Cu4Pb5Sn3 (P-43m) / HISS (remark: doubtful) / density of states within about 0.4 eV of the Fermi level: 0.513 states/eV per atom / energy of mixing from CuSn2 and CuPb2 in the Fm-3m structure: 14.50 meV/atom
Co2Ga9Sr (P6/mmm) / r2SCAN+SOC (remark: doubtful) / density of states within about 0.4 eV of the Fermi level: 0.198 states/eV per atom
HfN2Nb (P-6m2), neutral C interstitial (C_i), cell size N_atoms = 48 / r2SCAN / density of states within about 0.4 eV of the Fermi level: 0.278 states/eV per atom
Ni3Ti-type Pd3Ti / r2SCAN+rVV10 / density of states within about 0.4 eV of the Fermi level: 0.436 states/eV per atom
Pt3Si6Ti (P3m1), neutral missing Pt atom (v_Pt) (site 1 of 3), cell size N_atoms = 30 / PBEsol / density of states within about 0.4 eV of the Fermi level: 0.394 states/eV per atom
HfN4Ti2Zr (P4/mmm), neutral missing Hf atom (v_Hf), cell size N_atoms = 32 / HSE12s / density of states within about 0.4 eV of the Fermi level: 0.274 states/eV per atom
SbScSr (I4/mmm), neutral missing Sb atom (v_Sb), cell size N_atoms = 30 / MS-PBEl / density of states within about 0.4 eV of the Fermi level: 1.100 states/eV per atom
C2NZr3 (C2/m) / r2SCAN / density of states within about 0.4 eV of the Fermi level: 0.176 states/eV per atom
B8CrFeLa2 (Amm2) / PBEsol / density of states within about 0.4 eV of the Fermi level: 0.312 states/eV per atom / spin polarisation near the Fermi level: 35.94 % / largest spin moment on one atom: 1.489 μB
AlIrTh (P31m), Ru incorporated on the Ir sublattice (Ru_Ir) (next to 3 Al and 6 Th), 1-in-9 replacement / r2SCAN / density of states within about 0.4 eV of the Fermi level: 0.593 states/eV per atom
O5PW (C2/c), Se incorporated on the O sublattice (Se_O) (site 3 of 3), 1-in-20 replacement / r2SCAN / density of states within about 0.4 eV of the Fermi level: 0.406 states/eV per atom
AlSeZr3 (Cmcm) / LDA / density of states within about 0.4 eV of the Fermi level: 0.620 states/eV per atom